Calculations on L12 Fe3Ga (-2.25% strain along [111], no Poisson relaxation) with PBEsol yield an element-resolved orbital moment for the most magnetic element of 0.057 μ_B, a strain-induced change in total energy of 7.600 meV atom⁻¹ and an applied uniaxial stress (σ > 0 for tension) of -8.909 GPa.